First-principles data

| compound | symmetry | functional | lowest zone-center optical phonon frequency (negative if imaginary) [cm-1] |
|---|---|---|---|
| NbNi2Fe | P4/mmm | rVV10 | 149.9 |
| Y4HfNi5 | P4/mmm | MACE-MPA-0 (machine-learned potential) | 28.42 |
| Pt4Ni3Ga | I4/mmm | MACE-MPA-0 (machine-learned potential) | 71.17 |
| BaZrP2 | P4/nmm | PET-OMat-S (machine-learned potential) | 52.66 |